Relaxed structures from a DFT study of F on O's site next to a vacancy of Be in BeO (P63mc)

They can include metastable forms and reference structures, such as a clean host or a free molecule. Learned potentials proposed many of the starting structures, and made any amorphous part.

A periodic cell (Be149FO149, charge +1, net moment 2 μB), relaxed in DD-r2SCAN (33.8% exact exchange):
299
Lattice="13.3467 0 0 -6.6734 11.5586 0 0 0 12.998" pbc="T T T"
Be 5.339 1.54 0.004
Be 8.005 1.54 0.004
Be -0.001 1.556 0.007
Be 2.676 1.556 0.005
Be 10.668 1.556 0.005
Be 3.999 3.841 0.007
Be 6.672 3.827 0.008
Be 9.345 3.841 0.007
Be -1.335 3.858 0.004
Be 1.332 3.858 0.004
Be -2.665 6.163 0.01
Be -0.001 6.166 0.004
Be 2.662 6.163 0.01
Be -1.324 8.481 0.007
Be 1.322 8.481 0.007
Be -5.264 10.844 0.037
Be -2.654 10.802 0.005
Be -0.001 10.792 0.004
Be 2.651 10.802 0.005
Be 5.261 10.844 0.037
Be 5.346 6.073 0.059
Be 7.998 6.073 0.059
Be -3.939 8.527 0.056
Be 3.937 8.527 0.056
O -0.001 1.543 1.636
O 2.666 1.541 1.637
O 5.337 1.54 1.637
O 8.008 1.54 1.637
O 10.678 1.541 1.637
O 6.672 3.848 1.639
O -1.336 3.854 1.637
O 1.333 3.854 1.637
O 4.001 3.851 1.638
O 9.343 3.851 1.638
O 5.338 6.15 1.647
O 8.006 6.15 1.647
O -2.672 6.165 1.639
O -0.001 6.166 1.638
O 2.669 6.165 1.639
O -4 8.481 1.644
O -1.336 8.476 1.637
O 1.334 8.476 1.637
O 3.998 8.481 1.644
O -5.343 10.787 1.622
O -2.673 10.788 1.635
O -0.001 10.788 1.637
O 2.671 10.788 1.635
O 5.34 10.787 1.622
O 6.672 8.458 1.691
Be 6.672 9.965 2.147
Be 1.329 0.775 2.174
Be 4.003 0.772 2.171
Be 6.672 0.77 2.171
Be 9.341 0.772 2.171
Be 12.015 0.775 2.174
Be -0.001 3.086 2.171
Be 2.665 3.083 2.172
Be 5.336 3.078 2.173
Be 8.008 3.078 2.173
Be 10.679 3.083 2.172
Be -1.334 5.394 2.171
Be 1.331 5.394 2.171
Be 3.997 5.39 2.182
Be 6.672 5.385 2.191
Be 9.347 5.39 2.182
Be -2.668 7.703 2.18
Be -0.001 7.705 2.172
Be 2.665 7.703 2.18
Be 5.371 7.717 2.16
Be 7.973 7.717 2.16
Be -4.006 10.018 2.181
Be -1.335 10.018 2.171
Be 1.332 10.018 2.171
Be 4.003 10.018 2.181
O 1.333 0.77 3.802
O 4.002 0.77 3.804
O 6.672 0.77 3.804
O 9.342 0.77 3.804
O 12.011 0.77 3.802
O -0.001 3.083 3.804
O 2.667 3.082 3.805
O 5.337 3.081 3.805
O 8.007 3.081 3.805
O 10.677 3.082 3.805
O -1.335 5.394 3.805
O 1.333 5.394 3.805
O 4 5.391 3.809
O 6.672 5.391 3.813
O 9.344 5.391 3.809
O -2.668 7.705 3.807
O -0.001 7.706 3.805
O 2.666 7.705 3.807
O 5.33 7.699 3.814
O 8.014 7.699 3.814
O -4.007 10.019 3.805
O -1.337 10.018 3.803
O 1.334 10.018 3.803
O 4.005 10.019 3.805
O 6.672 10.022 3.804
Be -0.001 1.543 4.334
Be 2.668 1.541 4.334
Be 5.338 1.54 4.335
Be 8.007 1.54 4.335
Be 10.676 1.541 4.334
Be 6.672 3.849 4.338
Be -1.336 3.853 4.335
Be 1.333 3.853 4.335
Be 4.002 3.85 4.337
Be 9.342 3.85 4.337
Be -2.669 6.164 4.337
Be -0.001 6.165 4.335
Be 2.666 6.164 4.337
Be 5.334 6.165 4.337
Be 8.01 6.165 4.337
Be -4.007 8.473 4.334
Be -1.335 8.477 4.335
Be 1.332 8.477 4.335
Be 4.004 8.473 4.334
Be 6.672 8.474 4.319
Be -5.345 10.787 4.332
Be -2.67 10.789 4.334
Be -0.001 10.789 4.334
Be 2.668 10.789 4.334
Be 5.343 10.787 4.332
O -0.001 1.542 5.97
O 2.668 1.542 5.97
O 5.337 1.541 5.971
O 8.007 1.541 5.971
O 10.676 1.542 5.97
O -1.336 3.854 5.971
O 1.333 3.854 5.971
O 4.002 3.852 5.972
O 6.672 3.85 5.972
O 9.342 3.852 5.972
O -2.67 6.165 5.972
O -0.001 6.165 5.971
O 2.667 6.165 5.972
O 5.336 6.163 5.975
O 8.008 6.163 5.975
O -4.004 8.477 5.973
O -1.335 8.477 5.971
O 1.332 8.477 5.971
O 4.001 8.477 5.973
O 6.672 8.477 5.972
O -5.34 10.79 5.972
O -2.67 10.789 5.97
O -0.001 10.789 5.97
O 2.667 10.789 5.97
O 5.338 10.79 5.972
Be 1.334 0.774 6.494
Be 4.003 0.772 6.497
Be 6.672 0.771 6.498
Be 9.341 0.772 6.497
Be 12.01 0.774 6.494
Be -0.001 3.084 6.498
Be 2.667 3.083 6.498
Be 5.337 3.081 6.499
Be 8.007 3.081 6.499
Be 10.677 3.083 6.498
Be -1.335 5.394 6.499
Be 1.332 5.394 6.499
Be 4 5.392 6.496
Be 6.672 5.39 6.493
Be 9.344 5.392 6.496
Be -2.668 7.706 6.495
Be -0.001 7.706 6.498
Be 2.665 7.706 6.495
Be 5.337 7.706 6.488
Be 8.007 7.706 6.488
Be -4.003 10.02 6.491
Be -1.335 10.019 6.497
Be 1.332 10.019 6.497
Be 4 10.02 6.491
Be 6.672 10.019 6.487
O 1.333 0.774 8.136
O 4.003 0.772 8.137
O 6.672 0.771 8.137
O 9.341 0.772 8.137
O 12.011 0.774 8.136
O -0.001 3.084 8.138
O 2.668 3.084 8.137
O 5.337 3.082 8.138
O 8.007 3.082 8.138
O 10.676 3.084 8.137
O -1.336 5.396 8.138
O 1.333 5.395 8.138
O 4.001 5.394 8.136
O 6.672 5.392 8.134
O 9.343 5.394 8.136
O -2.669 7.707 8.135
O -0.001 7.707 8.138
O 2.666 7.707 8.135
O 5.339 7.708 8.141
O 8.005 7.708 8.141
O -4.004 10.021 8.134
O -1.336 10.019 8.137
O 1.333 10.019 8.137
O 4.001 10.021 8.134
O 6.672 10.019 8.141
Be 5.336 6.155 8.645
Be 8.008 6.155 8.645
Be -3.995 8.481 8.644
Be 3.992 8.481 8.644
Be 6.672 8.479 8.627
Be -5.331 10.798 8.644
Be 5.328 10.798 8.644
Be -0.001 1.547 8.661
Be 2.67 1.545 8.661
Be 5.338 1.542 8.663
Be 8.006 1.542 8.663
Be 10.674 1.545 8.661
Be 6.672 3.848 8.661
Be -1.336 3.855 8.664
Be 1.333 3.855 8.664
Be 4.002 3.851 8.662
Be 9.342 3.851 8.662
Be -2.668 6.164 8.661
Be -0.001 6.166 8.664
Be 2.666 6.164 8.661
Be -1.333 8.478 8.661
Be 1.33 8.478 8.661
Be -2.666 10.792 8.66
Be -0.001 10.79 8.663
Be 2.663 10.792 8.66
O -0.001 1.543 10.304
O 2.668 1.543 10.303
O 5.337 1.542 10.303
O 8.007 1.542 10.303
O 10.676 1.543 10.303
O -1.337 3.856 10.304
O 1.334 3.856 10.304
O 4.004 3.855 10.303
O 6.672 3.855 10.305
O 9.34 3.855 10.303
O -2.673 6.168 10.305
O -0.001 6.167 10.304
O 2.671 6.168 10.305
O 5.341 6.166 10.293
O 8.003 6.166 10.293
O -4.006 8.481 10.292
O -1.337 8.478 10.303
O 1.334 8.478 10.303
O 4.003 8.481 10.292
O 6.672 8.488 10.328
O -5.34 10.791 10.299
O -2.673 10.789 10.304
O -0.001 10.789 10.304
O 2.67 10.789 10.304
O 5.337 10.791 10.299
Be 5.333 7.706 10.73
Be 8.011 7.706 10.73
Be 6.672 10.041 10.722
Be 1.337 0.786 10.826
Be 4.005 0.775 10.829
Be 6.672 0.772 10.831
Be 9.339 0.775 10.829
Be 12.007 0.786 10.826
Be -0.001 3.089 10.831
Be 2.667 3.086 10.829
Be 5.337 3.08 10.83
Be 8.007 3.08 10.83
Be 10.677 3.086 10.829
Be -1.334 5.396 10.831
Be 1.332 5.396 10.831
Be 3.998 5.389 10.824
Be 6.672 5.386 10.824
Be 9.346 5.389 10.824
Be -2.663 7.707 10.823
Be -0.001 7.706 10.829
Be 2.66 7.706 10.823
Be -3.998 10.022 10.819
Be -1.333 10.02 10.829
Be 1.331 10.02 10.829
Be 3.995 10.022 10.819
O 5.17 7.605 12.414
O 8.174 7.605 12.414
F 6.672 10.155 12.404
O 1.337 0.777 12.469
O 4.001 0.773 12.469
O 6.672 0.771 12.47
O 9.343 0.773 12.469
O 12.007 0.777 12.469
O -0.001 3.086 12.469
O 2.668 3.087 12.468
O 5.336 3.081 12.47
O 8.008 3.081 12.47
O 10.676 3.087 12.468
O -1.338 5.399 12.47
O 1.335 5.399 12.47
O 4.007 5.395 12.47
O 6.672 5.388 12.474
O 9.337 5.395 12.47
O -2.675 7.712 12.469
O -0.001 7.708 12.469
O 2.672 7.712 12.469
O -4.019 10.022 12.468
O -1.338 10.019 12.47
O 1.335 10.019 12.47
O 4.016 10.022 12.468

A periodic cell (Be149FO149, net moment 1 μB), relaxed in DD-r2SCAN (33.8% exact exchange):
299
Lattice="13.3467 0 0 -6.6734 11.5586 0 0 0 12.998" pbc="T T T"
Be -0.002 1.54 0
Be 10.681 1.54 -0.001
Be -1.333 3.852 -0.001
Be 1.333 3.853 -0.001
Be 0 6.164 0
Be 2.668 6.166 -0.001
Be -4.005 8.475 0
Be 4.004 8.478 0
Be 6.672 8.477 0.001
Be -5.341 10.787 0
Be 2.672 10.786 -0.001
Be 5.337 10.788 0.002
O 0.004 1.542 1.635
O 2.67 1.54 1.637
O 5.338 1.539 1.635
O 7.997 1.537 1.646
O 10.687 1.549 1.621
O 6.671 3.85 1.627
O -1.331 3.855 1.636
O 1.337 3.853 1.637
O 4.006 3.85 1.64
O 9.345 3.851 1.623
O -2.669 6.163 1.638
O 0.001 6.165 1.638
O 2.67 6.163 1.638
O 5.339 6.161 1.638
O 8.008 6.16 1.64
O -4.005 8.474 1.639
O -1.335 8.476 1.638
O 1.333 8.475 1.637
O 4.005 8.471 1.635
O 6.674 8.473 1.638
O -5.339 10.786 1.638
O -2.67 10.787 1.64
O -0.003 10.789 1.633
O 2.667 10.776 1.622
O 5.339 10.787 1.637
Be 6.672 0.765 2.062
Be 8.015 3.069 2.069
Be 1.33 0.769 2.167
Be 3.993 0.766 2.163
Be 9.365 0.759 2.215
Be 12.01 0.772 2.174
Be 0.001 3.08 2.166
Be 2.666 3.081 2.165
Be 5.336 3.083 2.156
Be 10.685 3.072 2.165
Be -1.332 5.392 2.167
Be 1.335 5.394 2.166
Be 4.002 5.395 2.165
Be 6.671 5.395 2.16
Be 9.347 5.392 2.16
Be -2.67 7.703 2.166
Be 0.002 7.705 2.167
Be 2.671 7.707 2.166
Be 5.337 7.707 2.167
Be 8.006 7.705 2.167
Be -4.009 10.014 2.167
Be -1.339 10.011 2.164
Be 1.347 10.018 2.162
Be 4.001 10.018 2.174
Be 6.669 10.017 2.168
F 6.535 0.706 3.743
O 8.011 3.273 3.743
O 9.447 0.721 3.753
O 1.338 0.768 3.803
O 3.994 0.771 3.806
O 12.04 0.77 3.803
O 0.007 3.083 3.803
O 2.669 3.081 3.804
O 5.34 3.067 3.805
O 10.688 3.087 3.801
O -1.332 5.395 3.805
O 1.336 5.394 3.804
O 4.005 5.39 3.805
O 6.672 5.381 3.805
O 9.345 5.387 3.805
O -2.671 7.703 3.804
O 0 7.707 3.804
O 2.669 7.704 3.802
O 5.341 7.697 3.804
O 8.008 7.698 3.805
O -4.004 10.014 3.804
O -1.336 10.013 3.806
O 1.324 10.026 3.796
O 4.013 9.996 3.803
O 6.677 10.011 3.803
Be -0.002 1.537 4.335
Be 2.652 1.539 4.338
Be 10.645 1.514 4.325
Be -1.324 3.846 4.335
Be 1.332 3.854 4.335
Be 3.985 3.859 4.339
Be -2.66 6.167 4.337
Be 0.002 6.165 4.335
Be 2.666 6.168 4.335
Be 5.331 6.172 4.339
Be 8.01 6.164 4.342
Be -4.007 8.473 4.335
Be -1.338 8.465 4.336
Be 1.342 8.478 4.332
Be 4.004 8.481 4.335
Be 6.671 8.476 4.334
Be -5.344 10.786 4.334
Be -2.678 10.78 4.339
Be 2.674 10.844 4.325
Be 5.333 10.791 4.328
Be 5.257 1.573 4.371
Be 6.601 3.875 4.391
Be 9.429 3.868 4.382
Be 0.007 10.705 4.365
O 0.003 1.542 5.973
O 2.667 1.541 5.972
O 5.33 1.54 5.961
O 10.681 1.546 5.972
O -1.331 3.854 5.971
O 1.336 3.854 5.971
O 4.002 3.852 5.97
O 6.66 3.859 5.981
O 9.351 3.858 5.978
O -2.669 6.166 5.97
O 0.001 6.166 5.97
O 2.669 6.165 5.97
O 5.337 6.165 5.971
O 8.007 6.163 5.973
O -4.005 8.475 5.97
O -1.336 8.478 5.97
O 1.334 8.48 5.967
O 4.003 8.475 5.972
O 6.673 8.475 5.97
O -5.34 10.787 5.97
O -2.673 10.787 5.971
O -0.004 10.794 5.956
O 2.666 10.791 5.969
O 5.338 10.788 5.968
O 7.992 1.563 6.089
Be 1.329 0.77 6.502
Be 3.999 0.766 6.508
Be 6.713 0.8 6.496
Be 9.301 0.801 6.463
Be 12.001 0.773 6.495
Be 8.009 3.046 6.506
Be -0.001 3.08 6.501
Be 2.665 3.082 6.503
Be 5.337 3.08 6.516
Be 10.68 3.069 6.505
Be -1.333 5.392 6.501
Be 1.334 5.395 6.501
Be 4.002 5.396 6.503
Be 6.672 5.398 6.512
Be 9.343 5.393 6.51
Be -2.67 7.706 6.502
Be 0.002 7.709 6.5
Be 2.67 7.711 6.499
Be 5.335 7.711 6.501
Be 8.005 7.707 6.502
Be -4.009 10.016 6.502
Be -1.335 10.022 6.504
Be 1.346 10.031 6.497
Be 3.995 10.029 6.493
Be 6.667 10.02 6.498
O 1.334 0.77 8.138
O 3.999 0.77 8.138
O 12.014 0.771 8.137
O 0.001 3.083 8.137
O 2.668 3.082 8.138
O 5.336 3.081 8.142
O 10.678 3.084 8.142
O -1.334 5.396 8.137
O 1.334 5.395 8.137
O 4.003 5.394 8.137
O 6.67 5.399 8.142
O 9.344 5.4 8.141
O -2.67 7.707 8.137
O -0.001 7.707 8.136
O 2.667 7.707 8.136
O 5.337 7.706 8.137
O 8.007 7.707 8.138
O -4.006 10.017 8.137
O -1.337 10.016 8.136
O 1.331 10.02 8.135
O 4.004 10.017 8.135
O 6.673 10.017 8.136
O 6.655 0.764 8.156
O 9.351 0.767 8.153
O 8.007 3.105 8.164
Be 8.01 1.542 8.643
Be -0.004 1.54 8.664
Be 2.666 1.541 8.667
Be 5.339 1.536 8.672
Be 10.673 1.536 8.663
Be -1.336 3.852 8.665
Be 1.332 3.853 8.666
Be 4.002 3.853 8.668
Be 6.676 3.855 8.673
Be 9.342 3.854 8.671
Be -2.668 6.166 8.667
Be 0 6.166 8.665
Be 2.668 6.167 8.666
Be 5.336 6.168 8.668
Be 8.008 6.167 8.669
Be -4.005 8.476 8.666
Be -1.335 8.477 8.665
Be 1.334 8.481 8.663
Be 4.002 8.481 8.663
Be 6.671 8.478 8.666
Be -5.342 10.788 8.666
Be -2.671 10.787 8.666
Be -0.002 10.792 8.667
Be 2.671 10.797 8.66
Be 5.335 10.79 8.662
O 0.001 1.542 10.303
O 2.668 1.541 10.304
O 5.334 1.542 10.31
O 8.006 1.542 10.304
O 10.68 1.542 10.305
O -1.332 3.855 10.303
O 1.335 3.854 10.303
O 4.001 3.854 10.304
O 6.669 3.856 10.311
O 9.345 3.856 10.31
O -2.668 6.166 10.304
O 0 6.165 10.303
O 2.669 6.165 10.303
O 5.336 6.166 10.305
O 8.007 6.166 10.305
O -4.005 8.476 10.304
O -1.336 8.476 10.303
O 1.334 8.475 10.301
O 4.003 8.476 10.302
O 6.673 8.476 10.304
O -5.339 10.787 10.303
O -2.671 10.787 10.304
O -0.002 10.785 10.307
O 2.669 10.785 10.304
O 5.339 10.787 10.301
Be 1.332 0.77 10.831
Be 4.001 0.77 10.831
Be 6.675 0.771 10.824
Be 9.343 0.77 10.823
Be 12.011 0.77 10.83
Be -0.001 3.082 10.831
Be 2.667 3.082 10.831
Be 5.335 3.083 10.829
Be 8.009 3.079 10.824
Be 10.68 3.081 10.828
Be -1.334 5.394 10.831
Be 1.334 5.395 10.831
Be 4.002 5.396 10.831
Be 6.672 5.397 10.831
Be 9.344 5.395 10.83
Be -2.67 7.706 10.831
Be 0.001 7.706 10.83
Be 2.669 7.707 10.83
Be 5.337 7.708 10.831
Be 8.006 7.707 10.832
Be -4.006 10.017 10.832
Be -1.336 10.016 10.83
Be 1.337 10.017 10.828
Be 4.003 10.018 10.83
Be 6.671 10.018 10.831
O 1.335 0.769 12.469
O 4.001 0.769 12.47
O 6.672 0.769 12.472
O 9.343 0.77 12.466
O 12.015 0.769 12.466
O 0.001 3.082 12.468
O 2.669 3.082 12.47
O 5.335 3.082 12.469
O 8.008 3.081 12.471
O 10.681 3.084 12.464
O -1.334 5.395 12.469
O 1.335 5.394 12.469
O 4.003 5.393 12.47
O 6.673 5.395 12.469
O 9.343 5.397 12.469
O -2.67 7.705 12.47
O -0.001 7.705 12.469
O 2.669 7.705 12.468
O 5.339 7.705 12.469
O 8.008 7.705 12.471
O -4.005 10.016 12.47
O -1.337 10.015 12.47
O 1.333 10.014 12.466
O 4.006 10.016 12.466
O 6.673 10.016 12.469
Be 2.665 1.54 12.996
Be 5.332 1.542 12.982
Be 8.017 1.534 12.983
Be 4 3.854 12.996
Be 6.67 3.855 12.981
Be 9.352 3.855 12.981
Be -2.667 6.164 12.996
Be 5.337 6.167 12.996
Be 8.009 6.165 12.996
Be -1.335 8.473 12.996
Be 1.335 8.475 12.997
Be -2.672 10.785 12.996
Be 0.001 10.778 12.983

A periodic cell (Be149FO149, charge -1), relaxed in DD-r2SCAN (33.8% exact exchange):
299
Lattice="13.3467 0 0 -6.6734 11.5586 0 0 0 12.998" pbc="T T T"
Be -0.004 1.541 0.003
Be 2.666 1.542 0.001
Be 8.019 1.548 0.01
Be 10.677 1.543 0.004
Be -1.338 3.852 0.003
Be 1.332 3.853 0.001
Be 4.004 3.854 0.001
Be 6.676 3.854 0.003
Be 9.343 3.853 0.004
Be -2.672 6.163 0.003
Be -0.002 6.164 0.001
Be 2.669 6.165 0.001
Be 5.34 6.165 0.002
Be 8.008 6.163 0.005
Be -4.006 8.475 0.002
Be -1.336 8.475 0.001
Be 1.335 8.477 0.001
Be 4.004 8.479 0.002
Be 6.672 8.477 0.003
Be -5.341 10.788 0.002
Be -2.671 10.788 0.002
Be 2.671 10.791 0.003
Be 5.336 10.79 0.005
O 0.005 1.543 1.635
O 2.671 1.542 1.638
O 5.34 1.54 1.636
O 8.002 1.538 1.644
O 10.688 1.549 1.62
O -1.329 3.857 1.635
O 1.336 3.854 1.637
O 4 3.853 1.637
O 6.657 3.86 1.62
O 9.354 3.859 1.62
O -2.666 6.169 1.635
O 0.001 6.166 1.637
O 2.667 6.164 1.636
O 5.334 6.167 1.634
O 8.007 6.166 1.637
O -4.004 8.478 1.638
O -1.334 8.479 1.638
O 1.332 8.474 1.637
O 4.003 8.472 1.634
O 6.672 8.477 1.637
O -5.338 10.789 1.638
O -2.669 10.789 1.641
O -0.002 10.791 1.636
O 2.667 10.772 1.62
O 5.338 10.788 1.637
Be 6.688 0.78 2.073
Be 1.33 0.772 2.169
Be 4.001 0.772 2.166
Be 9.352 0.77 2.224
Be 12.003 0.776 2.178
Be -0.004 3.082 2.169
Be 2.668 3.085 2.168
Be 5.347 3.092 2.164
Be 8.012 3.092 2.224
Be 10.669 3.078 2.171
Be -1.338 5.392 2.169
Be 1.333 5.394 2.167
Be 4.005 5.396 2.167
Be 6.672 5.389 2.176
Be 9.342 5.385 2.178
Be -2.671 7.703 2.169
Be 0.001 7.705 2.168
Be 2.671 7.707 2.167
Be 5.336 7.705 2.169
Be 8.006 7.702 2.17
Be -4.007 10.016 2.169
Be -1.336 10.015 2.166
Be 1.347 10.021 2.164
Be 3.998 10.021 2.176
Be 6.668 10.019 2.17
F 6.533 0.69 3.747
O 9.469 0.687 3.752
O 1.341 0.771 3.804
O 3.999 0.774 3.807
O 12.045 0.77 3.803
O 0.003 3.085 3.804
O 2.668 3.083 3.805
O 5.334 3.073 3.799
O 10.68 3.085 3.796
O 7.998 3.235 3.752
O -1.331 5.397 3.804
O 1.334 5.394 3.804
O 3.999 5.395 3.803
O 6.652 5.424 3.804
O 9.358 5.424 3.804
O -2.667 7.712 3.804
O 0 7.706 3.805
O 2.667 7.703 3.803
O 5.337 7.706 3.804
O 8.008 7.713 3.804
O -4.002 10.019 3.805
O -1.335 10.012 3.807
O 1.324 10.019 3.799
O 4.019 9.986 3.804
O 6.679 10.016 3.804
Be -0.005 1.541 4.333
Be 2.658 1.544 4.336
Be 10.628 1.524 4.32
Be -1.351 3.844 4.33
Be 6.718 3.842 4.327
Be 9.302 3.82 4.32
Be 1.33 3.853 4.333
Be 4.006 3.859 4.333
Be -2.673 6.162 4.333
Be -0.003 6.161 4.333
Be 2.668 6.165 4.333
Be 5.34 6.168 4.335
Be 8.008 6.156 4.326
Be -4.006 8.474 4.333
Be -1.339 8.467 4.336
Be 1.341 8.477 4.333
Be 4.007 8.477 4.335
Be 6.671 8.476 4.332
Be -5.343 10.789 4.333
Be -2.675 10.786 4.338
Be 2.681 10.834 4.327
Be 5.331 10.794 4.326
Be 5.277 1.589 4.365
Be 0.01 10.712 4.365
O 0.003 1.543 5.973
O 2.668 1.541 5.972
O 5.333 1.539 5.96
O 10.679 1.542 5.973
O -1.334 3.854 5.97
O 1.334 3.854 5.971
O 4.002 3.853 5.97
O 6.665 3.859 5.975
O 9.344 3.855 5.973
O -2.667 6.168 5.973
O 0 6.165 5.971
O 2.667 6.164 5.971
O 5.333 6.167 5.975
O 8.006 6.166 5.97
O -4.005 8.477 5.971
O -1.336 8.477 5.972
O 1.333 8.476 5.97
O 4.003 8.472 5.975
O 6.672 8.476 5.971
O -5.339 10.788 5.971
O -2.672 10.787 5.972
O -0.006 10.786 5.96
O 2.669 10.779 5.975
O 5.338 10.787 5.97
O 7.995 1.534 6.131
Be 1.329 0.772 6.5
Be 4.005 0.771 6.504
Be 6.713 0.794 6.503
Be 9.303 0.794 6.468
Be 11.997 0.776 6.491
Be 8.008 3.038 6.468
Be -0.007 3.082 6.496
Be 2.669 3.084 6.499
Be 5.353 3.087 6.498
Be 10.661 3.074 6.488
Be -1.339 5.39 6.496
Be 1.333 5.394 6.499
Be 4.005 5.394 6.498
Be 6.675 5.385 6.494
Be 9.339 5.379 6.491
Be -2.672 7.702 6.5
Be 0.001 7.706 6.499
Be 2.67 7.708 6.498
Be 5.336 7.705 6.499
Be 8.005 7.7 6.496
Be -4.008 10.016 6.5
Be -1.335 10.019 6.504
Be 1.346 10.029 6.498
Be 3.996 10.025 6.494
Be 6.667 10.019 6.496
O 1.334 0.77 8.138
O 3.998 0.77 8.138
O 12.016 0.77 8.138
O 0 3.083 8.137
O 2.667 3.082 8.137
O 5.336 3.08 8.139
O 10.677 3.083 8.139
O -1.335 5.395 8.137
O 1.333 5.394 8.137
O 4.002 5.394 8.137
O 6.67 5.399 8.139
O 9.343 5.399 8.138
O -2.671 7.707 8.138
O -0.002 7.705 8.137
O 2.667 7.705 8.137
O 5.338 7.706 8.139
O 8.007 7.707 8.137
O -4.006 10.017 8.138
O -1.339 10.014 8.138
O 1.33 10.018 8.139
O 4.006 10.013 8.139
O 6.674 10.017 8.137
O 6.648 0.757 8.166
O 9.359 0.76 8.164
O 8.006 3.103 8.164
Be 8.01 1.543 8.631
Be -0.005 1.541 8.663
Be 2.667 1.541 8.665
Be 5.339 1.538 8.672
Be 10.672 1.538 8.662
Be -1.342 3.85 8.661
Be 1.332 3.852 8.664
Be 4.006 3.851 8.664
Be 6.68 3.853 8.665
Be 9.336 3.851 8.662
Be -2.673 6.162 8.663
Be -0.003 6.164 8.664
Be 2.668 6.165 8.665
Be 5.34 6.164 8.664
Be 8.007 6.162 8.662
Be -4.006 8.475 8.665
Be -1.337 8.475 8.665
Be 1.334 8.48 8.664
Be 4.004 8.479 8.664
Be 6.672 8.477 8.664
Be -5.342 10.788 8.665
Be -2.671 10.788 8.666
Be -0.003 10.791 8.671
Be 2.672 10.796 8.665
Be 5.335 10.79 8.662
O 0.001 1.542 10.302
O 2.668 1.542 10.304
O 5.332 1.543 10.311
O 8.006 1.541 10.303
O 10.681 1.543 10.307
O -1.333 3.855 10.301
O 1.334 3.854 10.303
O 4.001 3.854 10.303
O 6.667 3.856 10.308
O 9.345 3.857 10.307
O -2.669 6.166 10.302
O 0 6.165 10.303
O 2.668 6.164 10.303
O 5.336 6.166 10.303
O 8.007 6.166 10.302
O -4.005 8.477 10.304
O -1.336 8.476 10.304
O 1.333 8.474 10.303
O 4.003 8.475 10.303
O 6.673 8.477 10.303
O -5.339 10.788 10.304
O -2.671 10.788 10.305
O -0.003 10.783 10.311
O 2.668 10.783 10.308
O 5.339 10.788 10.302
Be 1.332 0.772 10.832
Be 4.003 0.772 10.833
Be 6.678 0.774 10.827
Be 9.34 0.774 10.827
Be 12.009 0.772 10.832
Be -0.003 3.083 10.831
Be 2.668 3.084 10.831
Be 5.338 3.085 10.832
Be 8.008 3.08 10.827
Be 10.676 3.083 10.831
Be -1.337 5.393 10.831
Be 1.333 5.394 10.831
Be 4.004 5.395 10.831
Be 6.673 5.394 10.832
Be 9.341 5.392 10.832
Be -2.671 7.704 10.832
Be 0 7.705 10.831
Be 2.669 7.706 10.831
Be 5.337 7.706 10.832
Be 8.006 7.704 10.832
Be -4.006 10.017 10.833
Be -1.335 10.017 10.833
Be 1.336 10.017 10.832
Be 4.003 10.019 10.832
Be 6.67 10.018 10.832
O 1.335 0.771 12.469
O 4.001 0.77 12.471
O 6.672 0.771 12.473
O 9.342 0.771 12.466
O 12.015 0.769 12.466
O 0.001 3.083 12.467
O 2.668 3.083 12.469
O 5.333 3.083 12.467
O 8.008 3.083 12.465
O 10.68 3.085 12.463
O -1.335 5.396 12.468
O 1.334 5.394 12.468
O 4.002 5.394 12.468
O 6.672 5.398 12.466
O 9.342 5.399 12.466
O -2.67 7.708 12.469
O -0.002 7.706 12.469
O 2.668 7.705 12.468
O 5.338 7.706 12.468
O 8.007 7.708 12.47
O -4.005 10.018 12.471
O -1.338 10.017 12.471
O 1.332 10.014 12.467
O 4.006 10.016 12.466
O 6.674 10.018 12.47
Be 5.337 1.546 12.988
Be 0.002 10.786 12.988
